First-principles data

low-density a-InGaZnO$_{4}$ (ρ = 5.53 g/cm³), O atom (neighbours Ga at 1.85 Å (which has 4 O), Zn at 2.04 Å (3 O), Zn at 2.05 Å (5 O), In at 2.14 Å (5 O)), defect-free, quenched sample 3 by r2SCAN ΔSCF (remark: not checked against measurements; a learned potential made the glass) => O 1s core-level shift (CLS) from the mean O binding energy in the pristine film 0.61 eV